ferroelectric orthorhombic HfO2, C on the O site neighboring Sc on the Hf site (C_O–Sc_Hf), charge 0, spin 1/2, on the O site with 3 Hf at a mean 2.10 Å, about C1 symmetry, nucleus: Hf with 7 O at 2.03 to 2.25 Å, 4.64 Å from the atom with the most spin by HSE06 (remark: this charge is never the stable one; the electron may be partly the host's own) => net spin on the atom (in its Voronoi cell) 0.003 electrons, net d spin on the atom (in its PAW sphere) 0.003 electrons